Computed values

We ran r2SCAN on TaCo2 (Fd-3m) (remark: doubtful; without LO-TO splitting) and found that its highest Γ-point phonon frequency is 381 1/cm.